1. (111)-oriented rock-salt SrO/BaO superlattice, layers 2 and 1 cation planes thick, unstressed P-3m1 cell, pseudo-cubic axes ordered a ≤ b ≤ c: DFT-PBEsol (remark: not checked against measurements) lattice parameter along the a axis 5.247 Å, b-axis lattice constant 5.247 Å, c-axis lattice constant 5.247 Å, V per formula unit 36.12 Å^3, maximum deviation of the cell angles from 90° 0.2 deg
2. fluorine-passivated Si(100)-2×1 surface with one fluorine atom on each dimer atom, etch step (*Si)2(*SiF)SiF + H2O(g) → (*Si)2SiF(OH) + *SiHF (H2O breaking the Si-Si dimer bond), simulation cell of 1.18 nm²: HSE06-D3(BJ)//r2SCAN+rVV10 (remark: its k-points omit Γ, so the gap may be too wide) calculated Eg of the thin slab before reaction, surface states included 1.88 eV, slab HOMO energy vs. vacuum before the reaction step -7.12 eV, slab conduction band minimum (CBM) including surface states, relative to vacuum, before reaction -5.24 eV, calculated electronic band gap of the thin slab in the transition structure, with surface states included 1.84 eV, calculated HOMO–LUMO gap of the thin slab with the reaction products adsorbed, including surface states 1.92 eV